DFT results

wurtzite GaN alloyed with Zn and Ta at 8.33% and 4.17% of the cation sites, respectively, zero external stress, random alloy modelled by one Ga42Zn4Ta2N48 SQS; DFT (PBEsol) (remark: not checked against measurements); longitudinal bulk acoustic wave velocity along the c axis, open circuit: 7.50 km/s